DFT results

- MgRuO4F (C2/m, No. 12): DFT-HSE06 (remark: doubtful) calculated band gap 1.31 eV